{"formula": "(101) surface of α-cristobalite SiO2 with 4.9 Q³ silanols per nm²", "case": "reaction O-WF4(OH)* + H2O → O-WF3(OH)2* + HF (co-reactant's ligand exchange; following O-H* + WF6 → O-WF5* + HF and then O-WF5* + H2O → O-WF4(OH)* + HF; the grafted W is bonded to one O of the surface), 1.63 nm² cell", "xc": "transition-state theory on RPBE//r2SCAN+rVV10", "remark": "r2SCAN+rVV10 missed its lab check on barriers", "log10 of the pseudo-first-order rate constant (s⁻¹) for reaction of a free site with the gas at 1 Torr and 100 °C": -11.3, "log10 of the pseudo-first-order rate constant (s⁻¹) for reaction of a free site with the gas at 1 Torr and 200 °C": -8.6, "log10 of the pseudo-first-order rate constant (s⁻¹) for reaction of a free site with the gas at 1 Torr and 300 °C": -6.9, "log10 of the pseudo-first-order rate constant (s⁻¹) for reaction of a free site with the gas at 1 Torr and 400 °C": -5.7, "log10 k for the surface reaction of the adsorbed reactant (k in s⁻¹, 100 °C)": -4.8, "log10 k for the surface reaction of the adsorbed reactant (k in s⁻¹, 200 °C)": -1.1}